Simulation summary

At the r2SCAN+rVV10 level, SrZrN2(10-14) on top of LaCuOS(101) shows an ideal work of separation of 0.964 J m⁻² and a minimum atom–atom distance between film and substrate of 2.43 angstrom.